Computed values

According to r²SCAN, polar orthorhombic (Pca21) Hf0.5Zr0.5O2 with Ca on 6.25% of the cation sites and compensating vacancies on 3.12% of the O sites ((111) film at 0% biaxial strain, one quasi-random Hf15Zr15Ca2O62 cell) (remark: not checked against measurements) has a mean static permittivity (at fixed strain) of 23.5, a static permittivity normal to the film (at fixed strain) of 23.9, a mean optical permittivity of 4.73, a static permittivity along the long axis a (at fixed strain) of 20.5, a static permittivity along b (at fixed strain) of 24.2 and a static permittivity along the polar axis c (at fixed strain) of 25.8.